DFT results

| compound | system | functional | remark | result |
|---|---|---|---|---|
| amorphous In-Ga-Zn-O (In:Ga:Zn = 1:3:2) | Ga atom (bonded to 4 O; 2.50 Å from the defect) at an O vacancy holding two H (charge +2; as one H on metal and a hydroxyl; the missing O was bonded to 2 In and 1 Ga; nearest metals Ga at 1.9 Å, In at 2.1 Å, In at 2.2 Å, Ga at 3.2 Å and Ga at 3.2 Å) | DFT-r2SCAN | not checked against measurements; a learned potential made the glass; without the cell's charged background, about 0.2 eV higher per unit of positive charge; with the core hole its sign may differ | initial-state Ga 1s core-level shift (CLS) from the mean Ga binding energy in the defect-free film 0.44 eV; initial-state Ga 1s core-level binding energy shift relative to the same atom in the defect-free structure 0.53 eV |
| the aqueous cleavage of the Si-O bond of SiH2(SiH3)-OH (a cluster model of silicon) by HF with H3O⁺ | 3 further explicit waters, etchant at 1 mol/L, its parts already together, associative path | PBE0-D3(BJ)/SMD//B3LYP-D4 | this method missed its lab check | Gibbs free energy barrier at 25 °C (largest rise from the reactants or any preceding minimum) 46.8 kJ mol⁻¹; log10 of the per-bond transition state theory rate in s⁻¹ at 25 °C with 1 M preformed etchant complex 4.6 |
| Ru(0001) slab with an ordered (2×2) overlayer of O adatoms in threefold hcp positions (¼ monolayer) | C atom (bonded to 3 H and C) of intact adsorbed EtI, at a coverage of 0.99/nm² | r2SCAN+rVV10 | - | minimum bond distance r_min(C–H) 1.09 Å; d_max(C–H) 1.10 Å; C-C bond distance 1.50 Å; z − z(top heavy atom of the adsorbate-free surface) 2.6 Å |
| gas-phase dissociation AlMe(NHMe) → AlMe + NHMe | - | PBE0-D3(BJ)//ωB97X-D3(BJ) | not checked against measurements | 0 K bond dissociation energy 2.69 eV |